Relaxed structures from a DFT study of Bi on Si's site next to interstitial N in Si (Fd-3m)

They can include metastable forms and reference structures, such as a clean host or a free molecule. Learned potentials proposed many of the starting structures, and made any amorphous part.

A periodic cell (BiNSi215), relaxed in HSE06:
217
Lattice="16.3327 0 0 0 0 16.3327 0 -16.3327 0" pbc="T T T"
Si 0.686 -15.65 0.689
Si 6.146 -15.651 0.696
Si 11.563 -15.651 0.695
Si 3.407 -12.922 0.688
Si 8.848 -12.931 0.687
Si 14.29 -12.923 0.695
Si 0.684 -10.199 0.681
Si 6.124 -10.207 0.68
Si 11.57 -10.209 0.687
Si 3.407 -7.493 0.668
Si 8.846 -7.485 0.68
Si 14.29 -7.507 0.696
Si 0.687 -4.776 0.684
Si 6.132 -4.768 0.668
Si 11.561 -4.768 0.688
Si 3.415 -2.048 0.684
Si 8.838 -2.045 0.681
Si 14.29 -2.047 0.689
Si 4.775 -14.285 2.028
Si 15.654 -14.29 2.047
Si 2.039 -11.561 2.042
Si 7.485 -11.567 2.041
Si 15.65 -8.875 2.047
Si 4.764 -8.848 2.04
Si 10.206 -8.846 2.041
Si 2.049 -6.143 2.034
Si 7.487 -6.124 2.04
Si 12.924 -6.136 2.028
Si 4.782 -3.41 2.034
Si 10.2 -3.4 2.042
Si 15.657 -3.413 2.037
Si 2.052 -0.685 2.037
Si 7.514 -0.678 2.047
Si 12.93 -0.682 2.047
Si 10.208 -14.289 2.056
Si 12.928 -11.569 2.056
Si 3.429 -15.654 3.377
Si 8.862 -15.653 3.424
Si 14.298 -15.659 3.405
Si 0.681 -12.924 3.402
Si 6.119 -12.928 3.395
Si 11.571 -12.931 3.415
Si 3.405 -10.21 3.404
Si 8.847 -10.208 3.4
Si 14.293 -10.222 3.424
Si 0.689 -7.523 3.378
Si 6.128 -7.489 3.399
Si 11.567 -7.48 3.395
Si 3.421 -4.782 3.381
Si 8.849 -4.765 3.404
Si 14.293 -4.79 3.377
Si 0.692 -2.053 3.39
Si 6.162 -2.05 3.378
Si 11.563 -2.041 3.402
Si 2.075 -14.284 4.721
Si 15.651 -6.178 4.711
Si 2.063 -3.424 4.728
Si 12.923 -3.436 4.721
Si 4.818 -0.679 4.711
Si 7.471 -14.289 4.751
Si 12.938 -14.299 4.768
Si 4.765 -11.569 4.764
Si 10.206 -11.566 4.764
Si 15.647 -11.591 4.793
Si 2.042 -8.859 4.768
Si 7.488 -8.849 4.762
Si 12.928 -8.832 4.751
Si 4.771 -6.132 4.763
Si 10.208 -6.126 4.764
Si 7.498 -3.403 4.769
Si 10.23 -0.675 4.793
Si 15.666 -0.694 4.752
Si 0.711 -4.853 6.029
Si 3.492 -2.072 6.029
Si 0.748 -15.66 6.063
Si 6.128 -15.654 6.123
Si 3.406 -12.934 6.122
Si 8.822 -12.928 6.101
Si 0.681 -10.219 6.136
Si 6.126 -10.208 6.122
Si 11.568 -10.183 6.101
Si 3.411 -7.498 6.123
Si 8.848 -7.487 6.122
Si 14.293 -7.489 6.123
Si 6.137 -4.772 6.123
Si 11.573 -4.766 6.122
Si 14.299 -2.109 6.063
Si 8.858 -2.041 6.136
Si 11.606 -15.648 6.159
Si 14.287 -12.967 6.159
Si 15.678 -3.528 7.349
Si 2.167 -0.706 7.35
Si 4.759 -14.297 7.488
Si 10.175 -14.274 7.462
Si 15.725 -14.329 7.46
Si 2.043 -11.581 7.495
Si 7.481 -11.565 7.486
Si 12.913 -11.536 7.462
Si 4.766 -8.852 7.485
Si 15.65 -8.852 7.489
Si 10.204 -8.841 7.486
Si 2.047 -6.137 7.473
Si 7.491 -6.127 7.485
Si 12.936 -6.12 7.488
Si 4.776 -3.408 7.473
Si 10.22 -3.404 7.495
Si 12.968 -0.753 7.46
Si 7.491 -0.678 7.489
Si 0.764 -2.125 8.536
Si 14.746 -16.107 8.631
Si 11.356 -12.717 8.747
Si 3.399 -15.677 8.835
Si 6.12 -12.929 8.844
Si 3.405 -10.211 8.848
Si 8.781 -10.142 8.847
Si 0.682 -7.486 8.843
Si 11.568 -7.481 8.844
Si 6.089 -7.45 8.842
Si 8.85 -4.766 8.848
Si 14.317 -4.76 8.835
Si 3.366 -4.727 8.834
Si 6.125 -2.043 8.843
Si 8.848 -15.644 8.852
Si 0.685 -12.948 8.861
Si 14.283 -10.209 8.852
Si 11.587 -2.046 8.861
N 15.949 -0.978 9.074
Bi 12.98 -14.341 9.989
Si 2.037 -14.318 10.215
Si 7.478 -14.288 10.209
Si 4.761 -11.572 10.212
Si 10.108 -11.469 10.231
Si 15.675 -11.548 10.21
Si 2.052 -8.836 10.204
Si 7.436 -8.797 10.209
Si 12.927 -8.839 10.209
Si 4.728 -6.089 10.195
Si 10.211 -6.122 10.212
Si 15.654 -6.125 10.206
Si 7.475 -3.413 10.204
Si 12.958 -3.398 10.215
Si 1.982 -3.343 10.173
Si 4.765 -0.682 10.206
Si 10.187 -0.703 10.21
Si 15.457 -0.485 10.663
Si 6.122 -15.653 11.57
Si 3.401 -12.944 11.568
Si 8.826 -12.919 11.574
Si 0.698 -10.191 11.568
Si 6.114 -10.199 11.569
Si 11.558 -10.187 11.574
Si 3.399 -7.468 11.564
Si 8.838 -7.475 11.569
Si 14.292 -7.483 11.57
Si 6.107 -4.76 11.564
Si 11.583 -4.762 11.568
Si 0.667 -4.741 11.557
Si 8.83 -2.059 11.568
Si 3.381 -2.028 11.557
Si 11.478 -15.727 11.663
Si 0.738 -15.577 11.734
Si 14.366 -12.839 11.663
Si 14.216 -2.099 11.734
Si 4.766 -14.293 12.937
Si 2.043 -11.571 12.929
Si 7.473 -11.558 12.937
Si 4.756 -8.836 12.925
Si 10.198 -8.834 12.937
Si 15.652 -8.845 12.929
Si 2.033 -6.107 12.918
Si 7.475 -6.117 12.925
Si 12.932 -6.127 12.937
Si 4.746 -3.393 12.918
Si 10.21 -3.403 12.929
Si 7.484 -0.68 12.929
Si 10.179 -14.276 12.954
Si 15.666 -14.238 13.029
Si 12.915 -11.54 12.953
Si 15.655 -3.441 12.993
Si 2.08 -0.683 12.994
Si 12.877 -0.694 13.03
Si 3.434 -15.648 14.332
Si 8.829 -15.648 14.305
Si 14.282 -15.643 14.327
Si 0.697 -12.889 14.35
Si 6.119 -12.924 14.297
Si 11.567 -12.928 14.301
Si 3.402 -10.204 14.283
Si 8.844 -10.205 14.296
Si 14.287 -10.189 14.305
Si 0.679 -7.478 14.283
Si 6.124 -7.485 14.286
Si 11.563 -7.48 14.297
Si 3.4 -4.761 14.286
Si 8.843 -4.763 14.283
Si 14.288 -4.795 14.332
Si 11.528 -2.058 14.35
Si 0.685 -2.046 14.318
Si 6.117 -2.04 14.283
Si 2.039 -8.844 15.64
Si 4.764 -6.125 15.643
Si 7.483 -3.4 15.64
Si 2.053 -14.286 15.672
Si 7.479 -14.284 15.661
Si 12.921 -14.282 15.676
Si 4.758 -11.561 15.652
Si 10.205 -11.566 15.659
Si 15.645 -11.546 15.676
Si 7.482 -8.843 15.652
Si 12.923 -8.84 15.661
Si 10.2 -6.119 15.652
Si 15.654 -6.15 15.676
Si 2.049 -3.41 15.664
Si 12.925 -3.414 15.672
Si 4.789 -0.682 15.676
Si 10.185 -0.673 15.676
Si 15.652 -0.68 15.669

A periodic cell (BiNSi215, charge +1, net moment 1 μB), relaxed in HSE06:
217
Lattice="16.3327 0 0 0 0 16.3327 0 -16.3327 0" pbc="T T T"
Si 0.684 -15.642 0.694
Si 6.15 -15.644 0.688
Si 11.557 -15.647 0.686
Si 3.418 -12.909 0.697
Si 8.846 -12.926 0.673
Si 14.286 -12.918 0.686
Si 0.682 -10.187 0.689
Si 6.127 -10.205 0.682
Si 11.565 -10.207 0.673
Si 3.402 -7.485 0.682
Si 8.844 -7.488 0.682
Si 14.283 -7.511 0.688
Si 0.68 -4.775 0.696
Si 6.124 -4.763 0.682
Si 11.548 -4.779 0.697
Si 3.414 -2.04 0.696
Si 8.826 -2.043 0.689
Si 14.281 -2.045 0.694
Si 4.783 -14.282 2.038
Si 10.196 -14.285 2.041
Si 15.648 -14.278 2.039
Si 7.488 -11.568 2.041
Si 12.924 -11.557 2.041
Si 2.05 -11.544 2.032
Si 4.765 -8.844 2.041
Si 10.207 -8.849 2.041
Si 7.484 -6.126 2.041
Si 12.921 -6.144 2.038
Si 10.183 -3.411 2.032
Si 15.647 -3.408 2.043
Si 2.047 -0.675 2.043
Si 12.917 -0.677 2.039
Si 15.651 -8.84 2.05
Si 2.044 -6.131 2.051
Si 4.77 -3.405 2.051
Si 7.479 -0.679 2.05
Si 3.419 -15.644 3.387
Si 8.829 -15.645 3.395
Si 14.28 -15.641 3.388
Si 0.68 -12.897 3.373
Si 6.132 -12.924 3.409
Si 11.557 -12.918 3.391
Si 3.408 -10.204 3.403
Si 8.846 -10.207 3.402
Si 14.284 -10.189 3.395
Si 0.68 -7.487 3.41
Si 6.124 -7.485 3.402
Si 11.564 -7.493 3.409
Si 3.407 -4.768 3.403
Si 8.843 -4.768 3.403
Si 14.283 -4.78 3.387
Si 0.677 -2.038 3.392
Si 6.126 -2.041 3.41
Si 11.536 -2.041 3.373
Si 12.917 -14.278 4.74
Si 2.064 -14.245 4.702
Si 15.656 -11.536 4.733
Si 2.039 -3.4 4.746
Si 12.884 -3.425 4.702
Si 10.175 -0.684 4.733
Si 15.644 -0.672 4.738
Si 7.485 -14.288 4.773
Si 4.77 -11.562 4.765
Si 10.204 -11.565 4.766
Si 2.041 -8.856 4.76
Si 7.485 -8.845 4.762
Si 12.927 -8.846 4.773
Si 4.765 -6.126 4.765
Si 10.201 -6.131 4.765
Si 15.645 -6.129 4.762
Si 7.496 -3.402 4.76
Si 4.768 -0.673 4.762
Si 0.688 -15.581 6.03
Si 14.22 -2.049 6.03
Si 6.122 -15.65 6.133
Si 11.515 -15.634 6.062
Si 3.404 -12.922 6.119
Si 8.848 -12.925 6.131
Si 14.273 -12.876 6.062
Si 0.68 -10.207 6.128
Si 6.129 -10.204 6.126
Si 11.564 -10.209 6.131
Si 3.406 -7.503 6.11
Si 8.843 -7.49 6.126
Si 14.289 -7.483 6.133
Si 0.685 -4.762 6.104
Si 6.142 -4.767 6.11
Si 11.561 -4.765 6.119
Si 3.402 -2.046 6.104
Si 8.846 -2.041 6.128
Si 15.659 -14.209 7.377
Si 15.558 -3.431 7.383
Si 12.848 -0.687 7.377
Si 2.07 -0.586 7.383
Si 4.76 -14.283 7.488
Si 10.211 -14.293 7.482
Si 2.042 -11.572 7.488
Si 7.487 -11.566 7.487
Si 12.932 -11.572 7.482
Si 4.765 -8.849 7.488
Si 10.205 -8.848 7.487
Si 15.65 -8.847 7.489
Si 2.03 -6.153 7.456
Si 7.488 -6.126 7.488
Si 12.922 -6.121 7.488
Si 4.792 -3.391 7.456
Si 10.211 -3.403 7.488
Si 7.486 -0.678 7.489
Si 0.311 -1.672 8.446
Si 14.331 -15.692 8.583
Si 3.514 -4.875 8.731
Si 8.852 -15.651 8.847
Si 11.639 -13 8.846
Si 0.666 -12.933 8.839
Si 6.126 -12.925 8.849
Si 3.405 -10.211 8.847
Si 8.878 -10.239 8.848
Si 14.29 -10.213 8.847
Si 6.151 -7.512 8.847
Si 11.564 -7.487 8.849
Si 8.85 -4.766 8.847
Si 11.572 -2.027 8.839
Si 3.394 -15.639 8.855
Si 0.681 -7.49 8.853
Si 14.278 -4.754 8.855
Si 6.129 -2.042 8.853
N 15.513 -0.541 9.113
Bi 1.868 -3.229 10.119
Si 13.048 -14.409 10.176
Si 2.027 -14.289 10.214
Si 7.502 -14.276 10.205
Si 4.764 -11.569 10.213
Si 10.255 -11.616 10.196
Si 15.653 -11.573 10.208
Si 2.042 -8.854 10.208
Si 7.513 -8.874 10.207
Si 12.915 -8.863 10.205
Si 4.795 -6.156 10.219
Si 15.612 -6.156 10.204
Si 10.208 -6.125 10.213
Si 7.493 -3.403 10.208
Si 12.928 -3.388 10.214
Si 10.212 -0.681 10.208
Si 4.795 -0.64 10.204
Si 15.857 -0.885 10.769
Si 11.6 -15.673 11.558
Si 6.148 -15.624 11.573
Si 14.312 -12.961 11.558
Si 3.398 -12.929 11.573
Si 8.868 -12.932 11.566
Si 0.68 -10.212 11.57
Si 6.132 -10.212 11.569
Si 11.571 -10.229 11.566
Si 3.402 -7.494 11.568
Si 8.851 -7.493 11.569
Si 14.263 -7.509 11.573
Si 6.133 -4.763 11.568
Si 11.568 -4.759 11.573
Si 8.851 -2.041 11.57
Si 0.534 -4.865 11.703
Si 3.504 -1.895 11.703
Si 0.781 -15.57 11.757
Si 14.21 -2.142 11.757
Si 4.768 -14.283 12.937
Si 10.232 -14.3 12.915
Si 2.042 -11.565 12.937
Si 7.499 -11.57 12.925
Si 12.939 -11.593 12.915
Si 10.209 -8.86 12.925
Si 15.649 -8.852 12.928
Si 4.77 -8.848 12.931
Si 7.487 -6.131 12.931
Si 12.922 -6.129 12.937
Si 10.204 -3.402 12.937
Si 7.491 -0.678 12.928
Si 15.648 -14.247 13.009
Si 2.052 -6.144 12.954
Si 4.783 -3.413 12.954
Si 12.886 -0.676 13.009
Si 15.607 -3.458 13.079
Si 2.097 -0.635 13.079
Si 8.86 -15.652 14.281
Si 14.288 -15.649 14.327
Si 0.692 -12.895 14.338
Si 6.135 -12.923 14.287
Si 11.573 -12.934 14.287
Si 3.409 -10.206 14.292
Si 8.848 -10.209 14.291
Si 14.291 -10.221 14.281
Si 0.675 -7.5 14.302
Si 6.126 -7.486 14.293
Si 11.562 -7.496 14.287
Si 3.399 -4.76 14.304
Si 8.845 -4.769 14.292
Si 11.534 -2.052 14.338
Si 0.686 -2.047 14.343
Si 6.139 -2.036 14.302
Si 3.458 -15.61 14.383
Si 14.249 -4.819 14.383
Si 7.497 -14.289 15.64
Si 4.773 -11.564 15.65
Si 10.209 -11.57 15.646
Si 12.928 -8.858 15.64
Si 10.203 -6.134 15.65
Si 2.05 -14.263 15.692
Si 12.921 -14.282 15.668
Si 15.649 -11.545 15.675
Si 2.046 -8.848 15.654
Si 7.487 -8.848 15.653
Si 15.654 -6.157 15.689
Si 4.765 -6.126 15.655
Si 2.05 -3.411 15.684
Si 7.487 -3.407 15.654
Si 12.902 -3.411 15.692
Si 4.796 -0.682 15.689
Si 10.184 -0.678 15.675
Si 15.649 -0.678 15.682

A periodic cell (BiNSi215, charge +2), relaxed in HSE06:
217
Lattice="16.3327 0 0 0 0 16.3327 0 -16.3327 0" pbc="T T T"
Si 0.687 -15.64 0.697
Si 6.154 -15.64 0.686
Si 11.558 -15.649 0.686
Si 3.422 -12.901 0.698
Si 8.848 -12.926 0.673
Si 14.288 -12.919 0.686
Si 0.682 -10.193 0.684
Si 6.128 -10.204 0.682
Si 11.565 -10.209 0.673
Si 3.403 -7.487 0.68
Si 8.843 -7.489 0.682
Si 14.279 -7.514 0.686
Si 0.678 -4.778 0.697
Si 6.126 -4.764 0.68
Si 11.54 -4.783 0.698
Si 3.417 -2.039 0.697
Si 8.832 -2.043 0.684
Si 14.28 -2.048 0.697
Si 4.788 -14.277 2.035
Si 10.198 -14.285 2.04
Si 15.65 -14.278 2.04
Si 7.49 -11.567 2.039
Si 12.925 -11.559 2.04
Si 2.051 -11.54 2.035
Si 10.206 -8.85 2.039
Si 4.766 -8.844 2.041
Si 15.649 -8.848 2.044
Si 2.044 -6.135 2.048
Si 7.483 -6.127 2.041
Si 12.916 -6.149 2.035
Si 4.774 -3.405 2.048
Si 10.18 -3.412 2.035
Si 15.646 -3.411 2.042
Si 2.05 -0.675 2.042
Si 7.487 -0.677 2.044
Si 12.917 -0.678 2.04
Si 3.423 -15.64 3.379
Si 8.834 -15.645 3.397
Si 14.281 -15.641 3.386
Si 0.682 -12.896 3.371
Si 6.135 -12.922 3.409
Si 11.559 -12.92 3.391
Si 3.408 -10.198 3.407
Si 8.846 -10.207 3.401
Si 14.284 -10.195 3.397
Si 0.679 -7.494 3.401
Si 6.124 -7.485 3.401
Si 11.561 -7.496 3.409
Si 3.408 -4.769 3.396
Si 8.837 -4.769 3.407
Si 14.279 -4.784 3.379
Si 0.678 -2.039 3.385
Si 6.133 -2.04 3.401
Si 11.536 -2.043 3.371
Si 12.92 -14.281 4.741
Si 2.07 -14.242 4.696
Si 15.657 -11.542 4.737
Si 15.637 -6.14 4.745
Si 2.04 -3.401 4.736
Si 12.881 -3.431 4.696
Si 4.78 -0.665 4.745
Si 10.181 -0.685 4.737
Si 15.646 -0.674 4.73
Si 7.49 -14.285 4.771
Si 4.772 -11.559 4.764
Si 10.205 -11.566 4.763
Si 2.039 -8.85 4.764
Si 12.924 -8.851 4.771
Si 7.485 -8.845 4.76
Si 4.763 -6.124 4.762
Si 10.198 -6.133 4.764
Si 7.49 -3.399 4.764
Si 0.693 -15.584 6.019
Si 14.223 -2.054 6.019
Si 6.127 -15.648 6.128
Si 11.526 -15.637 6.069
Si 3.407 -12.92 6.116
Si 8.852 -12.924 6.131
Si 14.276 -12.887 6.069
Si 0.679 -10.207 6.127
Si 6.13 -10.201 6.126
Si 11.564 -10.213 6.131
Si 3.407 -7.495 6.114
Si 8.841 -7.491 6.126
Si 14.287 -7.488 6.128
Si 0.68 -4.774 6.077
Si 6.134 -4.768 6.114
Si 11.559 -4.768 6.116
Si 3.413 -2.041 6.077
Si 8.846 -2.04 6.127
Si 15.674 -14.219 7.381
Si 15.552 -3.455 7.359
Si 12.858 -0.702 7.381
Si 2.094 -0.58 7.359
Si 4.766 -14.279 7.481
Si 10.215 -14.295 7.483
Si 2.046 -11.569 7.483
Si 7.489 -11.565 7.485
Si 12.934 -11.576 7.482
Si 10.204 -8.85 7.485
Si 15.646 -8.85 7.487
Si 4.763 -8.846 7.486
Si 2.01 -6.146 7.453
Si 7.485 -6.124 7.486
Si 12.918 -6.127 7.481
Si 4.785 -3.371 7.453
Si 10.208 -3.407 7.483
Si 7.489 -0.675 7.487
Si 0.352 -1.713 8.388
Si 14.368 -15.729 8.581
Si 3.456 -4.817 8.727
Si 3.402 -15.637 8.848
Si 8.854 -15.649 8.847
Si 11.646 -13.007 8.845
Si 0.67 -12.925 8.836
Si 6.13 -12.924 8.846
Si 3.406 -10.209 8.845
Si 8.871 -10.232 8.848
Si 14.288 -10.215 8.847
Si 6.126 -7.487 8.844
Si 11.563 -7.491 8.846
Si 8.848 -4.766 8.845
Si 14.276 -4.763 8.848
Si 11.565 -2.031 8.836
Si 0.676 -7.494 8.852
Si 6.133 -2.037 8.852
N 15.569 -0.597 9.126
Si 13.065 -14.426 10.181
Si 2.04 -14.277 10.199
Si 7.505 -14.273 10.203
Si 4.768 -11.566 10.208
Si 10.255 -11.616 10.194
Si 15.654 -11.571 10.206
Si 2.041 -8.854 10.206
Si 7.498 -8.859 10.205
Si 12.913 -8.866 10.203
Si 15.603 -6.165 10.201
Si 4.757 -6.118 10.22
Si 10.205 -6.129 10.208
Si 7.493 -3.402 10.206
Si 12.916 -3.401 10.199
Bi 1.836 -3.197 10.191
Si 10.21 -0.682 10.206
Si 4.804 -0.631 10.201
Si 15.718 -0.746 10.81
Si 11.602 -15.678 11.557
Si 6.154 -15.619 11.574
Si 14.317 -12.963 11.557
Si 3.406 -12.924 11.573
Si 8.87 -12.931 11.565
Si 0.68 -10.211 11.569
Si 6.132 -10.209 11.567
Si 11.57 -10.231 11.565
Si 3.396 -7.492 11.566
Si 8.848 -7.493 11.567
Si 14.259 -7.515 11.574
Si 6.131 -4.757 11.566
Si 11.563 -4.767 11.573
Si 8.85 -2.041 11.569
Si 0.518 -4.891 11.717
Si 3.53 -1.879 11.717
Si 0.813 -15.555 11.761
Si 14.194 -2.173 11.761
Si 4.773 -14.279 12.935
Si 10.235 -14.3 12.913
Si 2.045 -11.562 12.933
Si 7.501 -11.568 12.922
Si 12.939 -11.596 12.913
Si 10.207 -8.862 12.922
Si 15.648 -8.855 12.927
Si 4.771 -8.845 12.927
Si 7.484 -6.132 12.927
Si 12.918 -6.134 12.935
Si 10.201 -3.406 12.933
Si 7.494 -0.677 12.927
Si 15.641 -14.249 13.019
Si 2.054 -6.152 12.963
Si 4.791 -3.415 12.963
Si 12.888 -0.669 13.019
Si 15.618 -3.464 13.095
Si 2.104 -0.646 13.095
Si 8.862 -15.651 14.279
Si 14.29 -15.651 14.339
Si 0.701 -12.895 14.336
Si 6.138 -12.919 14.287
Si 11.573 -12.934 14.286
Si 3.409 -10.203 14.289
Si 8.848 -10.209 14.291
Si 14.29 -10.223 14.279
Si 0.67 -7.504 14.305
Si 6.126 -7.487 14.291
Si 11.558 -7.499 14.287
Si 3.4 -4.761 14.307
Si 8.842 -4.77 14.289
Si 11.534 -2.062 14.336
Si 6.143 -2.031 14.305
Si 3.461 -15.598 14.385
Si 14.237 -4.822 14.385
Si 0.69 -2.05 14.358
Si 7.5 -14.287 15.638
Si 4.775 -11.56 15.647
Si 10.21 -11.571 15.645
Si 12.926 -8.861 15.638
Si 10.199 -6.136 15.647
Si 2.053 -14.259 15.698
Si 12.919 -14.279 15.672
Si 15.648 -11.55 15.669
Si 2.047 -8.85 15.654
Si 7.487 -8.848 15.652
Si 15.652 -6.158 15.689
Si 4.768 -6.128 15.655
Si 2.055 -3.416 15.692
Si 7.489 -3.408 15.654
Si 12.898 -3.414 15.698
Si 4.797 -0.68 15.689
Si 10.189 -0.676 15.669
Si 15.651 -0.679 15.69

A periodic cell (BiNSi215), relaxed in HSE06:
217
Lattice="16.3327 0 0 0 0 16.3327 0 -16.3327 0" pbc="T T T"
Si 6.135 -15.65 0.682
Si 0.684 -15.648 0.69
Si 11.558 -15.647 0.685
Si 3.413 -12.927 0.689
Si 8.842 -12.927 0.669
Si 14.287 -12.919 0.685
Si 0.683 -10.188 0.696
Si 6.128 -10.21 0.68
Si 11.566 -10.202 0.669
Si 3.404 -7.486 0.688
Si 8.849 -7.489 0.68
Si 14.29 -7.496 0.682
Si 0.683 -4.772 0.696
Si 6.125 -4.764 0.688
Si 11.566 -4.774 0.689
Si 3.411 -2.044 0.696
Si 8.828 -2.044 0.696
Si 14.287 -2.045 0.69
Si 4.773 -14.295 2.043
Si 10.191 -14.285 2.035
Si 15.649 -14.282 2.037
Si 2.049 -11.56 2.029
Si 7.486 -11.571 2.041
Si 12.924 -11.552 2.035
Si 4.767 -8.849 2.041
Si 10.21 -8.847 2.041
Si 15.656 -8.821 2.048
Si 7.488 -6.128 2.041
Si 12.934 -6.134 2.043
Si 10.199 -3.41 2.029
Si 15.652 -3.405 2.048
Si 2.044 -0.68 2.048
Si 7.46 -0.685 2.047
Si 12.921 -0.677 2.037
Si 2.045 -6.126 2.056
Si 4.766 -3.406 2.056
Si 3.41 -15.654 3.402
Si 8.811 -15.645 3.379
Si 14.282 -15.642 3.39
Si 0.68 -12.905 3.377
Si 6.125 -12.93 3.405
Si 11.552 -12.913 3.381
Si 3.407 -10.215 3.396
Si 8.845 -10.206 3.4
Si 14.284 -10.172 3.379
Si 0.681 -7.473 3.425
Si 6.126 -7.487 3.401
Si 11.569 -7.486 3.405
Si 3.403 -4.764 3.415
Si 8.854 -4.768 3.396
Si 14.293 -4.771 3.402
Si 0.675 -2.036 3.406
Si 6.112 -2.042 3.425
Si 11.544 -2.041 3.377
Si 2.05 -14.259 4.721
Si 12.91 -14.271 4.729
Si 15.655 -11.517 4.711
Si 12.898 -3.411 4.721
Si 10.156 -0.683 4.711
Si 7.475 -14.292 4.769
Si 4.765 -11.569 4.765
Si 10.202 -11.563 4.764
Si 2.045 -8.863 4.752
Si 7.486 -8.846 4.763
Si 12.932 -8.836 4.769
Si 4.768 -6.129 4.765
Si 10.208 -6.126 4.765
Si 15.659 -6.104 4.794
Si 2.035 -3.396 4.769
Si 7.503 -3.406 4.752
Si 4.744 -0.688 4.794
Si 15.64 -0.668 4.752
Si 11.481 -15.623 6.03
Si 14.262 -12.842 6.03
Si 6.115 -15.654 6.137
Si 0.674 -15.586 6.064
Si 3.4 -12.929 6.123
Si 8.837 -12.923 6.123
Si 0.68 -10.206 6.124
Si 6.126 -10.208 6.123
Si 11.563 -10.197 6.123
Si 3.406 -7.512 6.102
Si 8.847 -7.487 6.123
Si 14.293 -7.476 6.137
Si 6.151 -4.767 6.102
Si 11.568 -4.761 6.123
Si 8.845 -2.041 6.124
Si 14.225 -2.035 6.064
Si 0.686 -4.728 6.16
Si 3.367 -2.047 6.16
Si 15.628 -14.167 7.35
Si 12.806 -0.656 7.35
Si 4.753 -14.291 7.496
Si 10.197 -14.287 7.474
Si 2.037 -11.575 7.488
Si 7.482 -11.568 7.486
Si 12.926 -11.558 7.474
Si 4.769 -8.853 7.487
Si 10.207 -8.843 7.486
Si 15.656 -8.843 7.489
Si 2.06 -6.159 7.463
Si 7.493 -6.13 7.487
Si 12.93 -6.114 7.496
Si 4.798 -3.421 7.463
Si 10.214 -3.398 7.488
Si 15.581 -3.366 7.46
Si 7.482 -0.684 7.489
Si 2.005 -0.609 7.46
Si 14.209 -15.57 8.537
Si 0.227 -1.588 8.632
Si 3.618 -4.978 8.747
Si 8.848 -15.652 8.843
Si 11.608 -12.968 8.835
Si 0.657 -12.935 8.835
Si 6.123 -12.929 8.849
Si 3.405 -10.214 8.845
Si 8.885 -10.246 8.843
Si 14.292 -10.209 8.843
Si 6.192 -7.553 8.847
Si 11.569 -7.484 8.849
Si 8.854 -4.766 8.845
Si 11.574 -2.018 8.835
Si 3.387 -15.649 8.862
Si 0.69 -7.486 8.852
Si 14.288 -4.747 8.862
Si 6.125 -2.051 8.852
N 15.356 -0.385 9.074
Bi 1.994 -3.355 9.989
Si 12.991 -14.352 10.174
Si 2.016 -14.297 10.216
Si 7.498 -14.282 10.205
Si 4.762 -11.573 10.213
Si 10.245 -11.606 10.196
Si 15.652 -11.57 10.207
Si 2.046 -8.856 10.209
Si 7.538 -8.898 10.21
Si 12.921 -8.859 10.205
Si 4.865 -6.226 10.232
Si 10.213 -6.123 10.213
Si 15.631 -6.147 10.211
Si 7.495 -3.407 10.209
Si 12.936 -3.377 10.216
Si 4.786 -0.659 10.211
Si 10.209 -0.68 10.207
Si 15.849 -0.877 10.664
Si 11.593 -15.667 11.558
Si 6.143 -15.636 11.569
Si 14.306 -12.954 11.558
Si 3.39 -12.933 11.569
Si 8.866 -12.935 11.564
Si 0.682 -10.212 11.571
Si 6.136 -10.22 11.569
Si 11.575 -10.227 11.564
Si 3.416 -7.508 11.574
Si 8.859 -7.496 11.569
Si 14.275 -7.504 11.569
Si 6.148 -4.776 11.574
Si 11.573 -4.751 11.569
Si 8.851 -2.042 11.571
Si 0.757 -15.596 11.734
Si 0.607 -4.856 11.663
Si 14.236 -2.118 11.734
Si 3.495 -1.968 11.664
Si 4.763 -14.292 12.929
Si 10.227 -14.302 12.918
Si 2.041 -11.568 12.938
Si 7.498 -11.578 12.926
Si 12.941 -11.588 12.918
Si 4.776 -8.861 12.938
Si 10.217 -8.859 12.926
Si 15.654 -8.85 12.93
Si 7.5 -6.137 12.938
Si 12.931 -6.124 12.929
Si 10.207 -3.402 12.938
Si 7.49 -0.682 12.93
Si 15.651 -14.254 12.994
Si 2.059 -6.155 12.954
Si 15.64 -3.457 13.03
Si 4.794 -3.42 12.954
Si 2.096 -0.668 13.03
Si 12.893 -0.679 12.994
Si 8.856 -15.655 14.284
Si 14.288 -15.649 14.319
Si 0.686 -12.9 14.333
Si 6.13 -12.933 14.284
Si 11.573 -12.934 14.286
Si 3.41 -10.215 14.298
Si 8.85 -10.211 14.287
Si 14.294 -10.217 14.284
Si 0.687 -7.505 14.305
Si 6.13 -7.49 14.296
Si 11.572 -7.491 14.284
Si 3.407 -4.767 14.302
Si 8.855 -4.771 14.298
Si 0.691 -2.052 14.327
Si 6.145 -2.047 14.305
Si 11.539 -2.047 14.333
Si 3.445 -15.637 14.35
Si 14.276 -4.806 14.35
Si 7.49 -14.295 15.641
Si 10.21 -11.57 15.644
Si 12.934 -8.851 15.641
Si 2.049 -14.281 15.673
Si 12.924 -14.285 15.665
Si 4.773 -11.576 15.653
Si 15.652 -11.545 15.677
Si 2.05 -8.855 15.661
Si 7.491 -8.852 15.653
Si 4.768 -6.129 15.66
Si 10.215 -6.134 15.653
Si 15.661 -6.149 15.677
Si 2.052 -3.413 15.676
Si 7.494 -3.411 15.661
Si 12.92 -3.409 15.673
Si 4.788 -0.69 15.677
Si 10.184 -0.681 15.677
Si 15.654 -0.682 15.67
